Q: What does r2SCAN+D3(BJ) give for substitutional Zn on the Al site (next to 1 In and 3 Se) in ordered In₀.₂₅Ga₀.₅Al₀.₂₅Se (space group P3m1, #156) (1 in 6) (remark: doubtful)?
A: The net magnetic moment of the simulation cell (spin only) is 0.125 μB and the largest local magnetic moment (spin contribution) is 0.014 μB.

Task: estimate the v2-sregTM result for a neutral Mo-on-Ti antisite defect (6-fold site) in ordered TiMoS₃.₅Te₀.₅ (space group P3m1, #156) (36-atom cell) (remark: doubtful).
Answer: net magnetic moment of the simulation cell (spin only) 2.821 μB

Task: estimate the r²SCAN result for substitutional Co on the Te site in InSiTe₃ (space group P-31m, #162) (1 in 18).
Answer: net magnetic moment of the simulation cell (spin only) 1 μB and largest local magnetic moment (spin contribution) 1.508 μB

Q: What does r2SCAN+D3(BJ)-ATM give for substitutional N on the O site (site 2 of 3) in zinc tantalate (ZnTa₂O₆) (space group Imm2, #44) (1 in 24)?
A: The net magnetic moment of the simulation cell (spin only) is 1 μB and the largest local magnetic moment (spin contribution) is 0.658 μB.

Task: estimate the OFR2 result for a neutral F-site vacancy (site 2 of 2) in CaIrO3-type sodium nickel fluoride (30-atom cell) (remark: not the ground state).
Answer: net magnetic moment of the simulation cell (spin only) 11 μB and largest local magnetic moment (spin contribution) 1.699 μB

Task: estimate the GGA-PBEsol result for substitutional Mg on the Ti site (site 1 of 3) in Ti₅Co₃ (space group P4/mmm, #123) (1 in 20) (remark: doubtful).
Answer: net magnetic moment of the simulation cell (spin only) 1.899 μB

Task: estimate the PBEsol+SOC result for substitutional Ca on the Li site (site 1 of 3) in Li₃NpO₄ (space group Fmmm, #69) (1 in 12) (remark: doubtful: the moment doesn't fit the electron count, so bands are partly filled on this k-mesh).
Answer: net magnetic moment of the simulation cell (spin only) 7.693 μB, largest local magnetic moment (spin contribution) 2.049 μB and magnitude of the largest atomic orbital magnetic moment 1.805 μB

Task: estimate the mTASK result for substitutional Hf on the Al site in B3 aluminum antimonide (1 in 27).
Answer: net magnetic moment of the simulation cell (spin only) 0.975 μB and largest local magnetic moment (spin contribution) 0.722 μB

Task: estimate the r2SCAN+rVV10 result for a neutral Al-site vacancy (site 1 of 2) in YInAl₂N₄ (space group I-4, #82) (40-atom cell).
Answer: net magnetic moment of the simulation cell (spin only) 3 μB and largest local magnetic moment (spin contribution) 0.521 μB

Q: What does GGA-PBEsol give for substitutional P on the S site (site 1 of 4) in Bi₃InS₆ (space group Cmc2₁, #36) (1 in 24)?
A: The net magnetic moment of the simulation cell (spin only) is 1 μB and the largest local magnetic moment (spin contribution) is 0.290 μB.

Q: What does DFT-LDA give for substitutional P on the O site in scandium oxyfluoride (ScOF) (space group P4₁2₁2, #92) (1 in 16)?
A: The net magnetic moment of the simulation cell (spin only) is 1 μB and the largest local magnetic moment (spin contribution) is 0.854 μB.

Q: What does r²SCAN give for a neutral Pt vacancy (site 3 of 4) in V2Pt9Au (space group P4/mmm) (24-atom cell) (remark: doubtful)?
A: The net magnetic moment of the simulation cell (spin only) is 1.929 μB.